Ca6S3SeTe2 (space group C2); r2SCAN+D3(BJ)-ATM; formation energy from the elements -2.27 eV/atom